First-principles data

At the r²SCAN+rVV10 level, the etch step (*O)SiF3 + HF(g) → *OH + SiF4(g) (HF breaking the last Si-O back bond, with a neighbouring group of the surface as the proton's relay; once the site has reacted with 1 HF) on silanol-terminated alpha-quartz SiO2 (0001) surface, 9.7 OH nm⁻², all geminal (1.44 nm² surface cell) shows a length of the new O-H bond in the product (shorter of two) of 0.96 Å and a length of the new O-H bond in the product (longer of two) of 0.98 Å.